First-principles data

According to GFN1-xTB (tight binding), B₂NAs (space group P6̄m2, No. 187) (remark: doubtful: it relaxed to a cell whose proportions differ from the given one's by over 8%) has a lowest zone-centre optic mode frequency (negative when imaginary) of -427.7 cm-1.

According to PBEsol, thiospinel tricobalt tetrasulfide (+2.25% (001) biaxial strain) (remark: doubtful) has a lowest zone-centre optic mode frequency (negative when imaginary) of 109.0 cm-1.